According to DFT-HSE06, neutral V_Au (next to 3 Au, 3 Ge and 8 Sc) in Sc₄Au₃Ge in No. 166 (cell size N_atoms = 32) has a DOS within ~0.4 eV of EF of 0.437 states/eV per atom.

According to DFT (LDA), Nb₃V₃IrAu in No. 146 has a DOS within ~0.4 eV of EF of 1.090 states/eV per atom.

According to DFT-r2SCAN, YZnAl in No. 189 has a DOS within ~0.4 eV of EF of 0.408 states/eV per atom.

At the DFT-HSE06 level, Ge substituting for Ga (site 2 of 3) in U3Ga5 in Cmmm (20% Ge) shows a DOS within ~0.4 eV of EF of 0.726 states/eV per atom.

At the vdW-DF2 level, Te_Bi (site 2 of 2) in BaBiO₃ in No. 2 (substitution level 1/6) shows a DOS within ~0.4 eV of EF of 0.101 states/eV per atom.

According to DFT-r2SCAN, SrIrCoSi2 in I-4m2 has a DOS within ~0.4 eV of EF of 0.351 states/eV per atom.

According to DFT-PBEsol, neutral Si_Ir in UIrSi₃ in No. 107 (cell size N_atoms = 25) has a DOS within ~0.4 eV of EF of 1.351 states/eV per atom, a spin polarisation of the electronic states near the Fermi level of 54.02 %, a total spin moment per cell of 9.658 μB and a maximum spin magnetic moment on a single atom of 1.796 μB.

At the MS0 level, neutral Ca_Al (site 2 of 3) in Ca₂YAl₉ in No. 166 (cell size N_atoms = 48) shows a DOS within ~0.4 eV of EF of 0.385 states/eV per atom.

At the DFT-r2SCAN level, neutral Th_In in ThPtIn in No. 189 (cell size N_atoms = 27) shows a DOS within ~0.4 eV of EF of 0.522 states/eV per atom.

According to r²SCAN+SOC, Ti substituting for Sc (next to 3 As, 1 Ge and 2 Se) in Sc4GeAs2Se in P2/m (6.25% Ti) has a DOS within ~0.4 eV of EF of 0.234 states/eV per atom.

At the DFT-PBEsol level, W₂Pt₃Pd in No. 25 shows a DOS within ~0.4 eV of EF of 0.518 states/eV per atom.

According to TM, neutral Cᵢ in YAuGa₆ in No. 123 (cell size N_atoms = 32) has a DOS within ~0.4 eV of EF of 0.332 states/eV per atom.

At the AM05 level, neutral Cᵢ in Zr₄AuSnC₂ in No. 187 (cell size N_atoms = 32) shows a DOS within ~0.4 eV of EF of 0.455 states/eV per atom.

At the MVS level, TiAl₂ in No. 194 shows a DOS within ~0.4 eV of EF of 0.424 states/eV per atom.

At the DFT-PBEsol level, a neutral Zn vacancy (site 1 of 2) in ZrPt5Zn4 in P4/mmm (40-atom cell) shows a DOS within ~0.4 eV of EF of 0.371 states/eV per atom.

According to DFT-r2SCAN, Bi substituting for W (site 1 of 4) in Nb2W2CN3 in P3m1 (25% Bi) has a DOS within ~0.4 eV of EF of 0.268 states/eV per atom.

At the vdW-DF2 level, Ag_Ir (site 2 of 2) in MoIr₂ in No. 62 (substitution level 1/16) shows a DOS within ~0.4 eV of EF of 0.660 states/eV per atom.

At the r²SCAN+D3(BJ) level, P_Se (site 2 of 4) in Hf₂ZrSnSe₈ in No. 10 (substitution level 1/16) shows a DOS within ~0.4 eV of EF of 0.280 states/eV per atom.

At the DFT (LDA) level, Ta8Rh in I4/mmm shows a DOS within ~0.4 eV of EF of 0.915 states/eV per atom.

According to optPBE-vdW, Ge substituting for As in La5In2As in I4/mcm (1 in 4) has a DOS within ~0.4 eV of EF of 1.017 states/eV per atom.

At the r²SCAN+rVV10 level, W_Nb in Zr₂NbSi₂ in No. 127 (substitution level 1/6) shows a DOS within ~0.4 eV of EF of 0.415 states/eV per atom.

At the mBEEF level, In substituting for Mg in MgSc3Au2 in Pmc21 (1 in 4) shows a DOS within ~0.4 eV of EF of 0.632 states/eV per atom.

According to BEEF-vdW, neutral V_Au (site 1 of 5) in Au₁₂Ag₃Zn in No. 123 (cell size N_atoms = 32) has a DOS within ~0.4 eV of EF of 0.290 states/eV per atom.

According to DFT-HSE06, neutral V_Al (next to 12 Ti) in Ti₈Al₃ in No. 12 (cell size N_atoms = 33) has a DOS within ~0.4 eV of EF of 0.697 states/eV per atom.

At the DFT-PBEsol level, an atomically thin sheet of Nb₂Mo₃S₇Se₃ (remark: doubtful: the average over energy may be far from the value at the Fermi level itself, and can even change the other way) shows a DOS within ~0.4 eV of EF of 0.347 states/eV per atom.

At the DFT (LDA) level, Hf_Sr in Sr₂CoPdN in No. 123 (substitution level 1/12) shows a DOS within ~0.4 eV of EF of 0.510 states/eV per atom.

At the DFT (LDA) level, Zr₃Re₈Al in No. 156 shows a DOS within ~0.4 eV of EF of 0.771 states/eV per atom.

According to r²SCAN+D3(BJ), As_Sn (site 2 of 3) in Pd₅Sn₇ in No. 107 (substitution level 1/21) has a DOS within ~0.4 eV of EF of 0.368 states/eV per atom.

According to DFT-PBEsol, Zr₂NiSi₂ in No. 12 has a DOS within ~0.4 eV of EF of 0.546 states/eV per atom.

According to optB88-vdW, Sr₄YSe₅ in No. 87 has a DOS within ~0.4 eV of EF of 0.273 states/eV per atom.

At the r²SCAN+SOC level, Nb₂₄Al₂₇Co in No. 166 shows a DOS within ~0.4 eV of EF of 0.540 states/eV per atom.

According to DFT-HSE06, Sn_In (11-fold site) in Pt₂In₃ in No. 164 (substitution level 1/18) has a DOS within ~0.4 eV of EF of 0.212 states/eV per atom.